{"compound": "SnZr", "space_group": "Cmcm", "method": "PET-OMat-S (machine-learned potential)", "lowest Γ-point phonon frequency excluding acoustic modes (imaginary reported as negative) [1/cm]": 64.66}
{"compound": "Al3BSb4", "space_group": "Pmm2", "method": "LDA", "cell volume per atom [A^3/atom]": 25.3}